Calculated properties

Task: estimate the r²SCAN result for the Rb2SnZn2Te4 (010) surface in C2/m, No. 12 (8.9 Å thick film).
Answer: ionization potential 4.18 eV